{"formula": "α-Ge3N4(10-10) deposited on cubic CdS(110)", "xc": "r²SCAN+rVV10 with HSE06 band edges", "valence offset (film less substrate) [eV]": -0.140, "conduction offset (film less substrate) [eV]": 1.57}